Computed values

[HSE06 on r2SCAN geometries] a-In-Ga-O (cation ratio In:Ga = 1:2), O atom (bonded to 2 In and 2 Ga; 3.16 Å from the defect) at an O vacancy (charge 0; the missing O was bonded to 3 Ga; nearest metals Ga at 1.4 Å, Ga at 1.6 Å, Ga at 2.3 Å, In at 3.2 Å and In at 3.7 Å) (remark: such values missed their lab check; a learned potential made the glass; includes a lasting rearrangement of the glass): quadrupole coupling C_Q of ¹⁷O = 3.40 MHz
[r²SCAN] a-Ga-Zn-O (cation ratio Ga:Zn = 2:1), O atom (bonded to 2 Ga and 1 Zn; 3.90 Å from the defect) at interstitial H (charge -1; as a hydroxyl; nearest metals Ga at 2.4 Å, Zn at 2.6 Å, Zn at 2.7 Å, Zn at 3.1 Å and Ga at 3.2 Å) (remark: such values missed their lab check; a learned potential made the glass; metals trap two of the electrons; the sign means little, as η is near 1): quadrupole coupling C_Q of ¹⁷O = 5.36 MHz, field-gradient asymmetry η = 0.92
[r²SCAN] a-In-Ga-O (cation ratio In:Ga = 1:5), O atom (bonded to 2 In and 2 Ga; 3.94 Å from the defect) at an O vacancy (charge +2; the missing O was bonded to 3 Ga; nearest metals Ga at 2.1 Å, Ga at 2.3 Å, Ga at 2.7 Å, Ga at 2.7 Å and Ga at 3.8 Å) (remark: such values missed their lab check; a learned potential made the glass): quadrupole coupling C_Q of ¹⁷O = 2.70 MHz, field-gradient asymmetry η = 0.42
[r²SCAN] a-Ga-Zn-O (cation ratio Ga:Zn = 5:1), O atom (bonded to 2 Ga and 1 Zn; 3.66 Å from the defect) at interstitial H (charge -1; as a hydroxyl; nearest metals Ga at 2.4 Å, Ga at 2.6 Å, Ga at 2.7 Å, Zn at 3.0 Å and Ga at 3.2 Å) (remark: such values missed their lab check; a learned potential made the glass; metals trap two of the electrons; the sign means little, as η is near 1): quadrupole coupling C_Q of ¹⁷O = -2.69 MHz, field-gradient asymmetry η = 0.93
[r²SCAN] a-InGaZnO (In:Ga:Zn = 2:3:1), O atom (bonded to 2 In and 2 Ga; 3.05 Å from the defect) at an O vacancy with one H 2.9 Å away (charge -1; as H on metal; the missing O was bonded to 2 In and 2 Ga; the metals nearest to the vacant site are Zn at 0.9 Å, In at 2.2 Å, In at 2.4 Å, Ga at 2.6 Å and Zn at 3.4 Å) (remark: such values missed their lab check; a learned potential made the glass; metals trap two of the electrons, and in HSE06 such forms are almost never as stable as charge +1): quadrupole coupling C_Q of ¹⁷O = 3.09 MHz, field-gradient asymmetry η = 0.40
[HSE06 on r2SCAN geometries] a-In-Ga-O (cation ratio In:Ga = 1:1), O atom (bonded to 2 In and 1 Ga; 3.81 Å from the defect) at interstitial H (charge -1; as H on metal; nearest metals In at 1.8 Å, In at 2.1 Å, In at 3.1 Å, Ga at 3.3 Å and Ga at 3.3 Å) (remark: such values missed their lab check; a learned potential made the glass; usually not the lowest form at this charge; includes a lasting rearrangement of the glass): quadrupole coupling C_Q of ¹⁷O = 5.68 MHz
[HSE06 on r2SCAN geometries] a-Ga-Zn-O (cation ratio Ga:Zn = 1:1), O atom (bonded to 2 Ga and 1 Zn; 3.74 Å from the defect) at an O vacancy (charge 0; the missing O was bonded to 1 Ga and 2 Zn; nearest metals Ga at 1.4 Å, Zn at 1.5 Å, Zn at 1.8 Å, Ga at 3.3 Å and Ga at 3.4 Å) (remark: such values missed their lab check; a learned potential made the glass): quadrupole coupling C_Q of ¹⁷O = 5.44 MHz
[HSE06 on r2SCAN geometries] a-InGaZnO (In:Ga:Zn = 3:2:1), O atom (bonded to 2 In and 2 Ga at 1.86 to 2.37 Å), defect-free, melt-quenched sample 7 (remark: such values missed their lab check; a learned potential made the glass; the sign means little, as η is near 1): quadrupole coupling C_Q of ¹⁷O = 2.94 MHz
[r²SCAN] a-InGaZnO (In:Ga:Zn = 1:1:2), O atom (bonded to 2 In and 2 Zn; 3.98 Å from the defect) at interstitial H (charge +1; as a hydroxyl; nearest metals Ga at 2.4 Å, Zn at 2.5 Å, Ga at 2.7 Å, Zn at 2.8 Å and In at 2.9 Å) (remark: such values missed their lab check; a learned potential made the glass): quadrupole coupling C_Q of ¹⁷O = 2.14 MHz, field-gradient asymmetry η = 0.51
[r²SCAN] amorphous In-Ga-Zn oxide (In:Ga:Zn = 1:4:1), O atom (bonded to 2 In and 1 Ga at 1.83 to 2.11 Å), defect-free, quenched sample 6 (remark: such values missed their lab check; a learned potential made the glass): quadrupole coupling C_Q of ¹⁷O = 4.68 MHz, field-gradient asymmetry η = 0.33
[HSE06 on r2SCAN geometries] amorphous In-Ga-Zn oxide (In:Ga:Zn = 1:3:2), O atom (bonded to 2 Ga and 1 Zn at 1.82 to 1.99 Å), defect-free, quenched sample 6 (remark: such values missed their lab check; a learned potential made the glass): quadrupole coupling C_Q of ¹⁷O = -4.65 MHz
[r²SCAN] amorphous Ga2O3, O atom (bonded to 3 Ga at 1.87 to 1.94 Å), defect-free, melt-quenched sample 6 (remark: such values missed their lab check; a learned potential made the glass): quadrupole coupling C_Q of ¹⁷O = 6.31 MHz, field-gradient asymmetry η = 0.00
[LAK on r2SCAN geometries] a-In-Ga-O (cation ratio In:Ga = 2:1), O atom (bonded to 3 Ga; 2.50 Å from the defect) at an O vacancy holding one H (charge -1; as H on metal; the missing O was bonded to 2 In and 1 Ga; nearest metals Ga at 1.6 Å, In at 1.9 Å, In at 2.4 Å, In at 3.1 Å and Ga at 3.1 Å) (remark: such values missed their lab check; a learned potential made the glass; metals trap two of the electrons, and in HSE06 such forms are almost never as stable as charge +1): quadrupole coupling C_Q of ¹⁷O = 5.30 MHz
[r²SCAN] a-InGaZnO (In:Ga:Zn = 1:2:1), O atom (bonded to 1 In, 1 Ga and 1 Zn; 3.23 Å from the defect) at interstitial H (charge +1; as a hydroxyl; nearest metals Ga at 2.4 Å, Ga at 2.8 Å, Ga at 2.8 Å, Zn at 2.8 Å and Ga at 2.9 Å) (remark: such values missed their lab check; a learned potential made the glass; includes a lasting rearrangement of the glass): quadrupole coupling C_Q of ¹⁷O = 5.39 MHz, field-gradient asymmetry η = 0.54
[HSE06 on r2SCAN geometries] a-In-Zn-O (cation ratio In:Zn = 5:1), O atom (bonded to 4 In at 2.10 to 2.31 Å), defect-free, melt-quenched sample 6 (remark: such values missed their lab check; a learned potential made the glass): quadrupole coupling C_Q of ¹⁷O = -2.17 MHz
[HSE06 on r2SCAN geometries] a-Ga-Zn-O (cation ratio Ga:Zn = 1:5), O atom (bonded to 3 Ga at 1.87 to 1.92 Å), defect-free, melt-quenched sample 7 (remark: such values missed their lab check; a learned potential made the glass): quadrupole coupling C_Q of ¹⁷O = 4.52 MHz
[r²SCAN] a-InGaZnO (In:Ga:Zn = 3:1:1), O atom (bonded to 2 In and 1 Zn at 1.89 to 2.09 Å), defect-free, melt-quenched sample 8 (remark: such values missed their lab check; a learned potential made the glass): quadrupole coupling C_Q of ¹⁷O = 4.51 MHz, field-gradient asymmetry η = 0.38
[r²SCAN] amorphous In-Ga-Zn oxide (In:Ga:Zn = 5:1:6), O atom (bonded to 1 In and 3 Zn; 3.14 Å from the defect) (the higher in coupling of 2 such) at an O vacancy (charge 0; the missing O was bonded to 1 In, 1 Ga and 2 Zn; nearest metals Ga at 1.4 Å, Zn at 1.6 Å, Zn at 1.7 Å, In at 2.7 Å and Zn at 3.3 Å) (remark: such values missed their lab check; a learned potential made the glass; the sign means little, as η is near 1): quadrupole coupling C_Q of ¹⁷O = 1.31 MHz, field-gradient asymmetry η = 0.91
[r²SCAN] amorphous In-Ga-Zn oxide (In:Ga:Zn = 2:1:3), O atom (bonded to 3 In and 1 Zn; 2.87 Å from the defect) at an O vacancy (charge 0; the missing O was bonded to 3 In and 1 Zn; nearest metals In at 1.7 Å, Zn at 1.9 Å, In at 2.5 Å, In at 2.6 Å and In at 3.2 Å) (remark: such values missed their lab check; a learned potential made the glass; includes a lasting rearrangement of the glass; the sign means little, as η is near 1): quadrupole coupling C_Q of ¹⁷O = -2.41 MHz, field-gradient asymmetry η = 0.95
[HSE06 on r2SCAN geometries] a-In-Ga-O (cation ratio In:Ga = 3:1), O atom (bonded to 4 In at 2.07 to 2.32 Å), defect-free, melt-quenched sample 6 (remark: such values missed their lab check; a learned potential made the glass; the sign means little, as η is near 1): quadrupole coupling C_Q of ¹⁷O = 1.95 MHz
[HSE06 on r2SCAN geometries] a-InGaZnO (In:Ga:Zn = 1:1:4), O atom (bonded to 1 Ga and 3 Zn; 3.60 Å from the defect) at interstitial H (charge +1; as a hydroxyl; nearest metals Zn at 2.4 Å, Ga at 2.4 Å, Zn at 2.6 Å, In at 2.7 Å and Ga at 3.3 Å) (remark: such values missed their lab check; a learned potential made the glass; includes a lasting rearrangement of the glass; the sign means little, as η is near 1): quadrupole coupling C_Q of ¹⁷O = 3.56 MHz
[r²SCAN] amorphous In-Zn oxide (In:Zn = 1:3), O atom (bonded to 2 In and 2 Zn; 3.83 Å from the defect) at interstitial H (charge +1; as a hydroxyl; nearest metals Zn at 2.3 Å, Zn at 2.4 Å, In at 2.6 Å, In at 2.8 Å and In at 2.9 Å) (remark: such values missed their lab check; a learned potential made the glass): quadrupole coupling C_Q of ¹⁷O = -1.49 MHz, field-gradient asymmetry η = 0.50
[HSE06 on r2SCAN geometries] amorphous In-Zn oxide (In:Zn = 2:1), O atom (bonded to 3 In and 1 Zn at 1.94 to 2.20 Å), defect-free, quenched sample 6 (remark: such values missed their lab check; a learned potential made the glass): quadrupole coupling C_Q of ¹⁷O = 2.41 MHz
[LAK on r2SCAN geometries] a-InGaZnO (In:Ga:Zn = 1:3:6), O atom (bonded to 1 In and 3 Zn; 3.35 Å from the defect) at interstitial H (charge -1; as H on metal; nearest metals Zn at 1.7 Å, Zn at 1.8 Å, Zn at 1.9 Å, Zn at 2.4 Å and Ga at 3.1 Å) (remark: such values missed their lab check; a learned potential made the glass; usually not the lowest form at this charge; includes a lasting rearrangement of the glass): quadrupole coupling C_Q of ¹⁷O = -2.32 MHz
[HSE06 on r2SCAN geometries] a-InGaZnO (In:Ga:Zn = 5:1:3), O atom (bonded to 3 In; 3.23 Å from the defect) at an O vacancy holding one H (charge +1; as H on metal; the missing O was bonded to 4 In; nearest metals In at 2.0 Å, In at 2.0 Å, In at 2.3 Å, In at 3.6 Å and In at 3.6 Å) (remark: such values missed their lab check; a learned potential made the glass): quadrupole coupling C_Q of ¹⁷O = 5.40 MHz
[LAK on r2SCAN geometries] a-InGaZnO (In:Ga:Zn = 2:1:1), O atom (bonded to 2 In and 2 Zn; 2.49 Å from the defect) at an O vacancy with one H 2.6 Å away (charge -1; as H on metal; the missing O was bonded to 2 In and 2 Zn; the metals nearest to the vacant site are Zn at 1.6 Å, In at 1.9 Å, In at 2.1 Å, Zn at 2.5 Å and Zn at 3.5 Å) (remark: such values missed their lab check; a learned potential made the glass; metals trap two of the electrons, and in HSE06 such forms are almost never as stable as charge +1): quadrupole coupling C_Q of ¹⁷O = 2.34 MHz
[r²SCAN] reduced-density amorphous InGaZnO4 (ρ = 5.24 g cm⁻³), O atom (bonded to 1 In, 1 Ga and 2 Zn; 3.52 Å from the defect) at an O vacancy with one H 2.3 Å away (charge +1; as H on metal; the missing O was bonded to 1 In, 1 Ga and 1 Zn; the metals nearest to the vacant site are In at 2.1 Å, Zn at 2.4 Å, Ga at 3.3 Å, In at 3.5 Å and Zn at 3.7 Å) (remark: such values missed their lab check; a learned potential made the glass; includes a lasting rearrangement of the glass): quadrupole coupling C_Q of ¹⁷O = 2.68 MHz, field-gradient asymmetry η = 0.67